hydroxylated (111) surface of MgO with a bridging OH coverage of 13.1 nm⁻², surface O atom (bonded to 3 Mg, and to Mg of the adsorbate; level with the adsorbate-free surface's top heavy atom) beside the adsorbed product of the step O-H* + MgCp2 → O-Mg(C5H5)* + CpH, θ = 1.09 nm⁻²
functional: r²SCAN+rVV10
remark: the product may have lower forms
internuclear distance of the oxygen-magnesium bond: 1.98 Å
surface–adsorbate O–Mg bond length: 1.89 Å